Compound, Symmetry, System, Theory, Remark, Result
tetragonal In4AlP4Sb, "I-4, tetragonal", -, PBEsol, -, mean electron mass 0.06 m_e
orthorhombic magnesium orthostannate, "Pbam, orthorhombic", -, PBE0@PBE, -, computed smallest direct gap 5.383 eV
rhombohedral Hf2Ti2NbN5, "R3m, rhombohedral", "niobium-site antimony, 1 in 4", r2SCAN, -, density of states within about 0.4 eV of the Fermi level 0.378 states/eV per atom
WC-type molybdenum monocarbide, -, "(11-20) surface, 4.3 Å film", r2SCAN, doubtful: it includes the strain energy of another functional's geometry, surface energy 3.6 J/m2
orthorhombic SnSiO4, "C222_1, orthorhombic", -, HSE06@PBE, -, computed widest gap near the Fermi level 4.917 eV; computed gap between filled and empty levels 4.917 eV
tetragonal LiCuS, "P4_2/mmc, tetragonal", "(101) surface, 12.7 Å film", HSE06+D4, -, ionization energy 4.1 eV
trigonal CdHgZnS3, "P3m1, trigonal", -, PBEsol, -, elastic Debye temperature 220.2 K
monoclinic Zn2Cd2S3Se, "Cm, monoclinic", -, PBEsol, -, density 4.864 g/cm³; mean distance to the nearest neighbour 2.403 Å; lattice constant a 14.72 Å; lattice constant b 3.973 Å; lattice constant c 6.966 Å; β of the conventional cell 117.2 °
rhombohedral Cs2CdS2O6, "R-3m, rhombohedral", -, LDA, -, bulk modulus 49 GPa
RuB2, Pmmn, "(100) surface, 7.1 Å film", r2SCAN+rVV10, -, work function 4.9 eV
SnGeSi2O8, Cmm2, "In substituting for Si (site 1 of 2), 1 in 4", r2SCAN, "doubtful: the moment doesn't fit the electron count, so bands are partly filled on this k-mesh", net spin moment of the cell 0.722 μB; largest spin moment on one atom 0.147 μB
GeSi2N4, P21/m, "B substituting for Si (site 1 of 2), 1 in 8", PBEsol, -, lattice constant a 7.673 Å; lattice constant b 2.938 Å; lattice constant c 7.729 Å; mean distance from the doped site to its 4 nearest neighbours 1.613 Å; change in volume per atom -2.381 %
zinc-blende aluminium nitride, -, "(110) surface, 7.7 Å film", PBEsol, -, mean distance to the nearest neighbour 1.848 Å; distance between the film's outermost nuclei 6.198 Å; shortest distance between two atoms 1.793 Å
CoNiRuSi6, Imm2, -, PBEsol, -, density 5.345 g/cm³; mean distance to the nearest neighbour 2.319 Å; lattice constant a 3.788 Å; lattice constant b 5.529 Å; lattice constant c 11.49 Å; mean distance from Ni to its 8 nearest neighbours 2.336 Å
Al4Se3S, P3m1, "As substituting for S, 1 in 4", HSE03, -, computed widest gap near the Fermi level 1.057 eV; computed gap between filled and empty levels 0.000 eV; largest spin moment on one atom 0.213 μB
rhombohedral Ga3Al2As3Sb2, "R3m, rhombohedral", -, PET-OMat-S (machine-learned potential), -, lowest optical phonon at the zone centre (negative if imaginary) 37.16 cm⁻¹